Calculated properties

PBE0-D3(BJ) run on gas-phase reaction SiMe3(OEt) → SiHMe3 + MeCHO finished: modulus of the imaginary harmonic frequency of the transition structure = 492 cm^-1, R_TS(C-H) for bond breaking = 1.398 Å, R_TS(Si-O) for bond breaking = 2.206 Å, internuclear distance of the partially formed Si-H bond in the activated complex = 1.622 Å
HSE06 on r²SCAN geometries run on underdense amorphous InGaZnO₄ of density 5.53 g/cm³, O atom (bonded to 1 In, 1 Ga and 1 Zn; 2.56 Å from the defect) at an O vacancy holding two H (charge +2; as one H on metal and a hydroxyl; the missing O was bonded to 1 In and 2 Ga; nearest metals Ga at 1.7 Å, In at 2.2 Å, Ga at 2.5 Å, Zn at 3.0 Å and Ga at 3.5 Å) (remark: such values missed their lab check; a learned potential made the glass) finished: ¹⁷O NMR quadrupolar coupling parameter C_Q = 4.43 MHz
harmonic transition-state theory on RPBE//rev-vdW-DF2 run on CI(ads) → C(ads) + I(ads) on Ru(0001) (remark: no saddle was found on the path) finished: log10(k_1/s⁻¹), forward step, T = 200 °C = 13.0, log10(k_1/s⁻¹), forward step, T = 300 °C = 13.0, log10(k_1/s⁻¹), forward step, T = 400 °C = 13.1, log10 of the reverse reaction rate per site in s⁻¹ at unit coverages and 300 °C = -1.3
r²SCAN ΔSCF run on a-InGaZnO (In:Ga:Zn = 4:2:3), O atom (of a hydroxyl; neighbours In at 2.08 Å (which has 6 O), In at 2.18 Å (5 O), Zn at 2.27 Å (5 O); H at 1.010 Å; 1.01 Å from the defect) at interstitial H (charge +1; as a hydroxyl; nearest metals Zn at 2.5 Å, Zn at 2.5 Å, In at 2.5 Å, Ga at 2.8 Å and Ga at 2.8 Å) (remark: a learned potential made the glass; without the cell's charged background, about 0.2 eV higher per unit of positive charge) finished: E_B(O 1s) − ⟨E_B(O 1s, defect-free film)⟩ = 0.79 eV
LAK ΔSCF on r²SCAN geometries run on a-InGaZnO (In:Ga:Zn = 3:1:2), O atom (neighbours In at 2.10 Å (which has 5 O), In at 2.18 Å (6 O), In at 2.25 Å (5 O), In at 2.32 Å (5 O); 1.45 Å from the defect) at an O vacancy holding one H (charge -1; as H on metal; the missing O was bonded to 3 In and 1 Zn; nearest metals Zn at 1.7 Å, In at 2.1 Å, In at 2.4 Å, In at 2.5 Å and In at 3.5 Å) (remark: not checked against measurements; a learned potential made the glass; it may ionize in a larger cell; metals trap two of the electrons, and in HSE06 such forms are almost never as stable as charge +1; without the cell's charged background, about 0.2 eV higher per unit of positive charge) finished: E_B(O 1s) − ⟨E_B(O 1s, defect-free film)⟩ = -0.54 eV
r²SCAN+rVV10 run on Cl-terminated Si(001)-(2×1) under −3.0% in-plane strain, reaction H2(g) + Cl* → H* + HCl(g) (exchange with a surface group; the two bonds swap partners) at a surface Si atom, surface supercell of 2.22 nm² (remark: not checked against measurements) finished: ΔE‡ (from the adsorbed state) = 2.10 eV, ΔE‡ measured from the infinitely separated reactants = 2.07 eV, reverse barrier from the adsorbed products = 1.49 eV
DFT (LDA) run on zinc blende GaN with Sc on 41.7% of the cation sites, stress-free, one quasi-random Ga28Sc20N48 cell finished: lattice parameter a = 4.601 Å
rev-vdW-DF2 run on HCOOH(ads) → HCO(ads) + OH(ads) on Mo(111) (remark: this method missed its lab check) finished: activation energy from the adsorbed reactant = 0.11 eV, apparent activation barrier, referenced to the gas-phase reactant = -1.61 eV